Computed values

Hf1 O6 Pb1 Sr1 Ti1 (#25), uniaxially strained by -1.2% along [100] / PET-MAD-S 1.6 (machine-learned potential) / energy relative to the unstrained cell: 1.383 meV/atom / uniaxial stress, positive in tension: -2.741 GPa